Calculated properties

Within r2SCAN meta-GGA, orthorhombic HfWO$_{5}$ (Pmc2$_{1}$) is found to have a volume of 16.7 Å³/atom.

Within r2SCAN meta-GGA, monoclinic Na$_{4}$Mg$_{4}$SbP$_{3}$ (Cm) is found to have a volume of 26.6 Å³/atom.

Within optB88-vdW, F$_{i}^{0}$ in hexagonal BN (P$\bar{6}$m2) (36-atom supercell, N-rich conditions) (remark: doubtful: it includes the strain energy of another functional's geometry) is found to have a defect formation energy of -0.05 eV.

Within GGA-PBEsol, a film, in (11$\bar{2}$0) orientation, of HfB$_{2}$ (thickness of about 8 Å, with substitution of the outermost Hf by Sc) is found to have a calculated band gap of 0.00 eV.

A (0001) slab of α-quartz GeO$_{2}$ (P3$_{2}$21) (film thickness 5.7 Å) was studied in SevenNet-l3i5 (machine-learned potential), where its surface energy equals 1.55 J/m2.

A two-dimensional crystal of orthorhombic PbO (Pmn2$_{1}$) (3-layer) was studied in r²SCAN+D3(BJ), where its ionization energy equals 4.78 eV.

A (11-20) film of Sr2NF (about 8 Å thick ({110} on the underlying cubic axes), with Br for the outermost F) was studied in PBE+D3(BJ), where its ionization energy equals 2.68 eV.

Within PBE+D4, a (010) slab of orthorhombic Hg$_{2}$SeTe (Pmc2$_{1}$) (film thickness 7.7 Å) (remark: doubtful: it includes the strain energy of another functional's geometry) is found to have a surface energy of 0.23 J/m2.

Within r2SCAN meta-GGA, a (110) slab of bcc In (film thickness 15.8 Å) is found to have a density of states within about 0.2 eV of the Fermi level of 0.501 states/eV per atom.

Within PET-OMat-S (machine-learned potential), monoclinic Y$_{2}$Sc$_{3}$AlN$_{6}$ (C2/m) is found to have a shear modulus (Hill average) of 118.8 GPa and a Young's modulus (Hill average) of 292.7 GPa.

Within PET-OMat-S (machine-learned potential), a neutral Hf vacancy in Ti2HfCN2 (P3m1) (24-atom cell, from the pure elements) is found to have a defect formation energy of 4.93 eV.

Within DFT-LDA, a (110) slab of tetragonal CuAsN$_{2}$ (I$\bar{4}$2d) (film thickness 9.6 Å) is found to have a calculated band gap of 0.00 eV.